Simulation summary

We ran r2SCAN on ε-Cu3Sn (space group Pmmn, #59) (evaluated at temperature T = 300 K) and found that its size of cubic forces relative to harmonic forces in per cent for classical thermal motion is 24, its % of heat-carrying phonon scattering from 4ph processes is 14 and its percent of lattice heat conduction due to interband phonon tunneling is 17.
When Mg6HfS8 (space group Fm-3m, #225) (evaluated at temperature T = 300 K) is calculated with r2SCAN, the size of cubic forces relative to harmonic forces in per cent for classical thermal motion is 18, the % of heat-carrying phonon scattering from 4ph processes is 9 and the percent of lattice heat conduction due to interband phonon tunneling is 16.
We ran r2SCAN on Sr5Ta4O15 (space group P-3c1) (at 600 K) and found that its size of cubic forces relative to harmonic forces in per cent for classical thermal motion is 20, its % of heat-carrying phonon scattering from 4ph processes is 16 and its percent of lattice heat conduction due to interband phonon tunneling is 46.
When CaCoGe2O6 (space group C2/c, #15) (evaluated at temperature T = 600 K) is calculated with r2SCAN+U, the size of cubic forces relative to harmonic forces in per cent for classical thermal motion is 22, the % of heat-carrying phonon scattering from 4ph processes is 13 and the percent of lattice heat conduction due to interband phonon tunneling is 25.
When β-osmium tetraphosphide (evaluated at temperature T = 600 K) is calculated with r2SCAN, the size of cubic forces relative to harmonic forces in per cent for classical thermal motion is 15, the % of heat-carrying phonon scattering from 4ph processes is 3 and the percent of lattice heat conduction due to interband phonon tunneling is 1.
When MgV4S8 (space group F-43m, #216) (evaluated at temperature T = 300 K) is calculated with r2SCAN, the size of cubic forces relative to harmonic forces in per cent for classical thermal motion is 16, the % of heat-carrying phonon scattering from 4ph processes is 3 and the percent of lattice heat conduction due to interband phonon tunneling is 2.
When Ba3HfSn2O9 (space group P-3m1, #164) (evaluated at temperature T = 600 K) is calculated with r2SCAN, the size of cubic forces relative to harmonic forces in per cent for classical thermal motion is 20, the % of heat-carrying phonon scattering from 4ph processes is 16 and the percent of lattice heat conduction due to interband phonon tunneling is 19.
We ran r2SCAN+U on SrNi(SeO4)2 (space group R-3) (at 300 K) and found that its size of cubic forces relative to harmonic forces in per cent for classical thermal motion is 15, its % of heat-carrying phonon scattering from 4ph processes is 16 and its percent of lattice heat conduction due to interband phonon tunneling is 21.
We ran r2SCAN+U on Mg3Ni5O8 (space group R-3m) (at 600 K) and found that its size of cubic forces relative to harmonic forces in per cent for classical thermal motion is 22 and its % of heat-carrying phonon scattering from 4ph processes is 9.
We ran r2SCAN on Ba2Sn3O8 (space group C2/m, #12) (evaluated at temperature T = 300 K) and found that its size of cubic forces relative to harmonic forces in per cent for classical thermal motion is 15, its % of heat-carrying phonon scattering from 4ph processes is 3 and its percent of lattice heat conduction due to interband phonon tunneling is 3.
We ran r2SCAN+U on K2Mn3V2O8(CO3) (space group P63/m, #176) (evaluated at temperature T = 600 K) and found that its size of cubic forces relative to harmonic forces in per cent for classical thermal motion is 22, its % of heat-carrying phonon scattering from 4ph processes is 22 and its percent of lattice heat conduction due to interband phonon tunneling is 42.
When Fe2ZrO5 (space group Cmcm, #63) (evaluated at temperature T = 600 K) is calculated with r2SCAN+U, the size of cubic forces relative to harmonic forces in per cent for classical thermal motion is 21, the % of heat-carrying phonon scattering from 4ph processes is 18 and the percent of lattice heat conduction due to interband phonon tunneling is 23.